Compound & Space group & Case & Theory & Result \\
\hline
KBSi2O6 & P212121 & at 1.5 GPa & HSE03 & calculated band gap 7.20 eV \\
ordered Hf$_{0.25}$Zr$_{0.25}$Ti$_{0.5}$O$_{2}$ & Pmm2, no. 25 & at a pressure of 2.5 GPa & PBEsol & volume 10.2 Å³ per atom \\